Co2Sc2Se5 in Cm, no. 8 by r2SCAN+rVV10 → volumetric mass density 4.95 g/cc, ΔE vs. competing phases 29 meV atom⁻¹, cohesive energy of the solid 4.75 eV atom⁻¹
NaVSO3F4 in P2_1/m, no. 11 by r2SCAN+U → volume per atom 15 Å³ per atom
Li4Ba4TiB30 in P4/m by r2SCAN → volumetric mass density 3.99 g/cc, cohesive energy of the solid 5.61 eV atom⁻¹, density of states at the Fermi level 0.086 per eV per atom
LiBa4MnW2O12 in P3m1, no. 156 by r2SCAN+U → calculated energy band gap 1.6 eV